First-principles data

When the complex of AlClF2 with SnCl3F formed when AlF3 and SnCl4 exchange ligands in the gas phase (singlet state) is calculated with ωB97X-D3(BJ), the relative entropy at 298 K and 1 bar (vs. separated reactants) is -146.1 J/(mol K), the internuclear distance R(F–Sn) of the additional bond between the two reactant fragments is 2.21 Å, the F–Sn Mayer BO (additional inter-reactant bond) is 0.32 and the sum of Hirshfeld charges on the atoms of the first reactant is -0.10 e.

When the surface reaction Mo(N(CH3)2)4(a) → Mo(CH3NCH2)(N(CH3)2)3(a) + H(a) on Mo(110) with a preadsorbed CO density of 9.1 nm⁻² (supercell area of 1.75 nm²) is calculated with RPBE//rev-vdW-DF2 (remark: any barrier to entering the layer is left out), the transition-state energy relative to the gas-phase reactant is 0.44 eV.